PBEsol on HSE06 geometries predicts that a native hafnium interstitial in baddeleyite-type hafnium(IV) oxide (charge +3, spin 1/2, about C1 symmetry, nucleus: Hf with 7 O at 2.00 to 2.33 Å and 1 Hf at 2.56 Å, 2.56 Å from the atom with the most spin) (remark: hardly checked against measurements for such a metal; the orbital term is left out, and may be large; the isotropic part lacks core polarization) has an isotropic hyperfine coupling constant of ¹⁷⁷Hf of 19.5 MHz and a ¹⁷⁷Hf anisotropic hyperfine parameter b (A∥ = a + 2b) of 13.8 MHz.